First-principles data

compound; space group; system; theory; result
C2ZnN2Se2; C2/m; at 0.5 GPa; rVV10; theoretical bandgap 1.09 eV
thallium hexafluoroantimonate; R-3m; initialized in the C2/m phase; LDA; formation enthalpy -2.34 eV atom⁻¹
semseyite (Pb9Sb8S21); -; -; PET-OMat-S (machine-learned potential); formation enthalpy -0.40 eV atom⁻¹
TiCo3Al2; P4/mmm; -; PBEsol; volume per atom 11.8 Å³ per atom
H-type La2Si2O7; P-1; +0.8% uniaxial strain along [010]; r²SCAN; theoretical lowest direct band-gap energy E_dir 5.369 eV
FeGaAl; I4mm; -; WC; "stiffness matrix element C44 147.2 GPa; Poisson's ratio (Voigt–Reuss–Hill average) 0.248; longitudinal wave speed c_L in a polycrystal 6.564 km/s; polycrystalline transverse sound velocity 3.797 km/s; Debye temperature derived from elastic moduli 537.5 K"
Ca2Si3O8; C2/m; +1% biaxial strain in the (001) plane; TM; volume per atom 10.6 Å³ per atom
Li2CsICl2; I-42m; -; PBEsol; volume per atom 28.3 Å³ per atom